At the HSE06 on r²SCAN geometries level, a Ga atom (neighbours O at 1.85, 1.88 and 1.89 Å; H at 1.56 Å; nearest metal Ga at 2.92 Å; 1.56 Å from the defect) at interstitial H (charge -1; as H on metal; nearest metals Ga at 1.6 Å, Ga at 2.6 Å, Ga at 2.7 Å, Ga at 2.8 Å and Zn at 2.9 Å) in amorphous Ga-Zn oxide (Ga:Zn = 5:1) (remark: such values missed their lab check; a learned potential made the glass; usually not the lowest form at this charge) shows a gallium-71 quadrupolar coupling C_Q of -27.8 MHz and a η (EFG) of 0.61.